With HSE06 with spin–orbit coupling, we obtain for electrons in V2O11Se2 (space group C2/c) a thermopower at 900 K for a doping level of 1e+18 cm⁻³ of -758 μV K⁻¹, a thermopower at 900 K for a doping level of 1e+19 cm⁻³ of -560 μV K⁻¹, a thermopower at 900 K for a doping level of 1e+20 cm⁻³ of -362 μV K⁻¹ and a thermopower at 900 K for a doping level of 1e+21 cm⁻³ of -164 μV K⁻¹. With r²SCAN with spin–orbit coupling, we obtain for holes in AlCaSiH (space group P3m1) (remark: The undoped crystal's own electrons and holes change the coefficient by 10 μV/K or more up to 10¹⁸ per cm³ at 600 K and up to 10¹⁹ at 900 K, and the second set's often at heavier doping and lower temperature too. Those values, of which some even have their sign reversed, hang on the gap, and on giving electrons and holes the same relaxation time. r2SCAN usually makes a gap too narrow. HSE06 gives these bands a gap of 0.89 eV) a thermopower at 900 K for a doping level of 1e+18 cm⁻³ of -15 μV K⁻¹, a thermopower at 900 K for a doping level of 1e+19 cm⁻³ of 326 μV K⁻¹, a thermopower at 900 K for a doping level of 1e+20 cm⁻³ of 196 μV K⁻¹ and a thermopower at 900 K for a doping level of 1e+21 cm⁻³ of 106 μV K⁻¹. Calculations on electrons in In4Ba5Te4S7 (space group Imm2) with r²SCAN with spin–orbit coupling yield a thermopower at 900 K for a doping level of 1e+18 cm⁻³ of -516 μV K⁻¹, a thermopower at 900 K for a doping level of 1e+19 cm⁻³ of -323 μV K⁻¹ and a thermopower at 900 K for a doping level of 1e+20 cm⁻³ of -168 μV K⁻¹. With HSE06 with spin–orbit coupling, we obtain for electrons in CaBa2O3 (space group P-3m1) a thermopower at 900 K for a doping level of 1e+18 cm⁻³ of -663 μV K⁻¹, a thermopower at 900 K for a doping level of 1e+19 cm⁻³ of -465 μV K⁻¹, a thermopower at 900 K for a doping level of 1e+20 cm⁻³ of -270 μV K⁻¹ and a thermopower at 900 K for a doping level of 1e+21 cm⁻³ of -101 μV K⁻¹. With HSE06 with spin–orbit coupling, we obtain for electrons in Ti4Y2O11 (space group C2/c) (remark: The electrons are so heavy that they may hop rather than move in bands, which the calculation assumes) a thermopower at 900 K for a doping level of 1e+18 cm⁻³ of -827 μV K⁻¹, a thermopower at 900 K for a doping level of 1e+19 cm⁻³ of -629 μV K⁻¹, a thermopower at 900 K for a doping level of 1e+20 cm⁻³ of -431 μV K⁻¹ and a thermopower at 900 K for a doping level of 1e+21 cm⁻³ of -232 μV K⁻¹. With r²SCAN with spin–orbit coupling, we obtain for electrons in Cu2GeTe3 (space group Imm2) (remark: The undoped crystal's own electrons and holes change the coefficient by 10 μV/K or more up to 10²⁰ per cm³ at 300 K, up to 10²¹ at 600 K and up to 10²¹ at 900 K, and the second set's often at heavier doping and lower temperature too. Those values, of which some even have their sign reversed, hang on the overlap, and on giving electrons and holes the same relaxation time. r2SCAN can close a real gap) a thermopower at 900 K for a doping level of 1e+18 cm⁻³ of 1 μV K⁻¹, a thermopower at 900 K for a doping level of 1e+19 cm⁻³ of 0 μV K⁻¹, a thermopower at 900 K for a doping level of 1e+20 cm⁻³ of -5 μV K⁻¹ and a thermopower at 900 K for a doping level of 1e+21 cm⁻³ of -38 μV K⁻¹. With r²SCAN with spin–orbit coupling, we obtain for electrons in CaZrTeO6 (space group P-31c) a thermopower at 900 K for a doping level of 1e+18 cm⁻³ of -695 μV K⁻¹, a thermopower at 900 K for a doping level of 1e+19 cm⁻³ of -497 μV K⁻¹, a thermopower at 900 K for a doping level of 1e+20 cm⁻³ of -300 μV K⁻¹ and a thermopower at 900 K for a doping level of 1e+21 cm⁻³ of -109 μV K⁻¹. Calculations on holes in AuHoGe (space group P6_3mc) with r²SCAN with spin–orbit coupling (remark: The undoped crystal's own electrons and holes change the coefficient by 10 μV/K or more up to 10²⁰ per cm³ at 300 K, up to 10²⁰ at 600 K and up to 10²⁰ at 900 K, and the second set's often at heavier doping and lower temperature too. Those values, of which some even have their sign reversed, hang on the overlap, and on giving electrons and holes the same relaxation time. r2SCAN can close a real gap. In the DFT code and without spin-orbit coupling, HSE06 gives these bands no gap) yield a thermopower at 900 K for a doping level of 1e+18 cm⁻³ of -20 μV K⁻¹, a thermopower at 900 K for a doping level of 1e+19 cm⁻³ of -19 μV K⁻¹, a thermopower at 900 K for a doping level of 1e+20 cm⁻³ of -7 μV K⁻¹ and a thermopower at 900 K for a doping level of 1e+21 cm⁻³ of 49 μV K⁻¹. Calculations on holes in LiAs (space group P21/c) with HSE06 with spin–orbit coupling yield a thermopower at 900 K for a doping level of 1e+18 cm⁻³ of 558 μV K⁻¹, a thermopower at 900 K for a doping level of 1e+19 cm⁻³ of 432 μV K⁻¹, a thermopower at 900 K for a doping level of 1e+20 cm⁻³ of 240 μV K⁻¹ and a thermopower at 900 K for a doping level of 1e+21 cm⁻³ of 86 μV K⁻¹. Calculations on holes in CsSb2F7 (space group C2/c) with HSE06 with spin–orbit coupling yield a thermopower at 900 K for a doping level of 1e+18 cm⁻³ of 722 μV K⁻¹, a thermopower at 900 K for a doping level of 1e+19 cm⁻³ of 524 μV K⁻¹, a thermopower at 900 K for a doping level of 1e+20 cm⁻³ of 326 μV K⁻¹ and a thermopower at 900 K for a doping level of 1e+21 cm⁻³ of 130 μV K⁻¹. With r²SCAN with spin–orbit coupling, we obtain for holes in CdSeO4 (cadmium selenate) (space group Pmn2_1) a thermopower at 900 K for a doping level of 1e+18 cm⁻³ of 906 μV K⁻¹, a thermopower at 900 K for a doping level of 1e+19 cm⁻³ of 707 μV K⁻¹, a thermopower at 900 K for a doping level of 1e+20 cm⁻³ of 509 μV K⁻¹ and a thermopower at 900 K for a doping level of 1e+21 cm⁻³ of 311 μV K⁻¹. Calculations on electrons in Li3TaO4 (space group P2/c) with HSE06 with spin–orbit coupling yield a thermopower at 900 K for a doping level of 1e+18 cm⁻³ of -807 μV K⁻¹, a thermopower at 900 K for a doping level of 1e+19 cm⁻³ of -609 μV K⁻¹, a thermopower at 900 K for a doping level of 1e+20 cm⁻³ of -410 μV K⁻¹ and a thermopower at 900 K for a doping level of 1e+21 cm⁻³ of -212 μV K⁻¹. With r²SCAN with spin–orbit coupling, we obtain for electrons in Cu2HfP2 (space group P-3m1) (remark: The undoped crystal's own electrons and holes change the coefficient by 10 μV/K or more up to 10²¹ per cm³ at 300 K, up to 10²¹ at 600 K and up to 10²¹ at 900 K, and the second set's often at heavier doping and lower temperature too. Those values hang on the overlap, and on giving electrons and holes the same relaxation time. r2SCAN can close a real gap) a thermopower at 900 K for a doping level of 1e+18 cm⁻³ of -4 μV K⁻¹, a thermopower at 900 K for a doping level of 1e+19 cm⁻³ of -4 μV K⁻¹, a thermopower at 900 K for a doping level of 1e+20 cm⁻³ of -5 μV K⁻¹ and a thermopower at 900 K for a doping level of 1e+21 cm⁻³ of -15 μV K⁻¹. Calculations on holes in ZrGeF6 (space group P2/c) with r²SCAN with spin–orbit coupling yield a thermopower at 900 K for a doping level of 1e+18 cm⁻³ of 796 μV K⁻¹, a thermopower at 900 K for a doping level of 1e+19 cm⁻³ of 598 μV K⁻¹, a thermopower at 900 K for a doping level of 1e+20 cm⁻³ of 400 μV K⁻¹ and a thermopower at 900 K for a doping level of 1e+21 cm⁻³ of 205 μV K⁻¹. Calculations on electrons in La3ZnAlS7 (space group P63) with r²SCAN with spin–orbit coupling yield a thermopower at 900 K for a doping level of 1e+18 cm⁻³ of -700 μV K⁻¹, a thermopower at 900 K for a doping level of 1e+19 cm⁻³ of -501 μV K⁻¹, a thermopower at 900 K for a doping level of 1e+20 cm⁻³ of -304 μV K⁻¹ and a thermopower at 900 K for a doping level of 1e+21 cm⁻³ of -117 μV K⁻¹. Calculations on electrons in TiHf7O16 (space group P1) with HSE06 with spin–orbit coupling (remark: The electrons are so heavy that they may hop rather than move in bands, which the calculation assumes) yield a thermopower at 900 K for a doping level of 1e+18 cm⁻³ of -829 μV K⁻¹, a thermopower at 900 K for a doping level of 1e+19 cm⁻³ of -630 μV K⁻¹, a thermopower at 900 K for a doping level of 1e+20 cm⁻³ of -431 μV K⁻¹ and a thermopower at 900 K for a doping level of 1e+21 cm⁻³ of -229 μV K⁻¹. With r²SCAN with spin–orbit coupling, we obtain for electrons in Be2MgN2 (space group P-3m1) a thermopower at 900 K for a doping level of 1e+18 cm⁻³ of -698 μV K⁻¹, a thermopower at 900 K for a doping level of 1e+19 cm⁻³ of -500 μV K⁻¹, a thermopower at 900 K for a doping level of 1e+20 cm⁻³ of -303 μV K⁻¹ and a thermopower at 900 K for a doping level of 1e+21 cm⁻³ of -121 μV K⁻¹. Calculations on holes in Ag5PTe2S4 (space group Amm2) with r²SCAN with spin–orbit coupling (remark: The undoped crystal's own electrons and holes change the coefficient by 10 μV/K or more up to 10²⁰ per cm³ at 300 K, up to 10²¹ at 600 K and up to 10²¹ at 900 K, and the second set's often at heavier doping and lower temperature too. Those values, of which some even have their sign reversed, hang on the overlap, and on giving electrons and holes the same relaxation time. r2SCAN can close a real gap. HSE06 gives these bands a gap of 0.16 eV) yield a thermopower at 900 K for a doping level of 1e+18 cm⁻³ of -60 μV K⁻¹, a thermopower at 900 K for a doping level of 1e+19 cm⁻³ of -58 μV K⁻¹, a thermopower at 900 K for a doping level of 1e+20 cm⁻³ of -39 μV K⁻¹ and a thermopower at 900 K for a doping level of 1e+21 cm⁻³ of 97 μV K⁻¹. Calculations on holes in FeSn2(CN)6 (space group P-3) with r²SCAN with spin–orbit coupling yield a thermopower at 900 K for a doping level of 1e+18 cm⁻³ of 826 μV K⁻¹, a thermopower at 900 K for a doping level of 1e+19 cm⁻³ of 627 μV K⁻¹, a thermopower at 900 K for a doping level of 1e+20 cm⁻³ of 429 μV K⁻¹ and a thermopower at 900 K for a doping level of 1e+21 cm⁻³ of 234 μV K⁻¹. Calculations on holes in ZnPdF6 (space group R-3) with r²SCAN with spin–orbit coupling yield a thermopower at 900 K for a doping level of 1e+18 cm⁻³ of 856 μV K⁻¹, a thermopower at 900 K for a doping level of 1e+19 cm⁻³ of 657 μV K⁻¹, a thermopower at 900 K for a doping level of 1e+20 cm⁻³ of 459 μV K⁻¹ and a thermopower at 900 K for a doping level of 1e+21 cm⁻³ of 260 μV K⁻¹. With HSE06 with spin–orbit coupling, we obtain for electrons in MgSeO3·2H2O (space group P2_1/c) a thermopower at 900 K for a doping level of 1e+18 cm⁻³ of -737 μV K⁻¹, a thermopower at 900 K for a doping level of 1e+19 cm⁻³ of -538 μV K⁻¹, a thermopower at 900 K for a doping level of 1e+20 cm⁻³ of -341 μV K⁻¹ and a thermopower at 900 K for a doping level of 1e+21 cm⁻³ of -150 μV K⁻¹. Calculations on holes in BaCa(CO3)2 (barium calcium carbonate) (space group P2_1/m) with r²SCAN with spin–orbit coupling yield a thermopower at 900 K for a doping level of 1e+18 cm⁻³ of 774 μV K⁻¹, a thermopower at 900 K for a doping level of 1e+19 cm⁻³ of 576 μV K⁻¹, a thermopower at 900 K for a doping level of 1e+20 cm⁻³ of 378 μV K⁻¹ and a thermopower at 900 K for a doping level of 1e+21 cm⁻³ of 187 μV K⁻¹. With r²SCAN with spin–orbit coupling, we obtain for electrons in tetragonal potassium antimony hexafluoride (space group P4_2/mcm) a thermopower at 900 K for a doping level of 1e+18 cm⁻³ of -624 μV K⁻¹, a thermopower at 900 K for a doping level of 1e+19 cm⁻³ of -427 μV K⁻¹, a thermopower at 900 K for a doping level of 1e+20 cm⁻³ of -234 μV K⁻¹ and a thermopower at 900 K for a doping level of 1e+21 cm⁻³ of -76 μV K⁻¹. With HSE06 with spin–orbit coupling, we obtain for holes in Cs4Sb2O5 (space group Cm) a thermopower at 900 K for a doping level of 1e+18 cm⁻³ of 742 μV K⁻¹, a thermopower at 900 K for a doping level of 1e+19 cm⁻³ of 544 μV K⁻¹, a thermopower at 900 K for a doping level of 1e+20 cm⁻³ of 345 μV K⁻¹ and a thermopower at 900 K for a doping level of 1e+21 cm⁻³ of 142 μV K⁻¹.